{"compound": "FePt2Cu", "space_group": "Pmmm", "system": "-1% uniaxial strain along [010]", "method": "CHGNet 0.3.0 (machine-learned potential)", "energy difference ΔE with respect to the unstrained lattice [meV atom⁻¹]": 0.134, "uniaxial stress σ (positive in tension) [GPa]": -0.344}
{"compound": "Sn2Ti2SSe7", "space_group": "P3m1", "system": "+2.4% uniaxial strain along [11-20], other dimensions held", "method": "rev-vdW-DF2", "energy difference ΔE with respect to the unstrained lattice [meV atom⁻¹]": 3.874, "uniaxial stress σ (positive in tension) [GPa]": 2.288}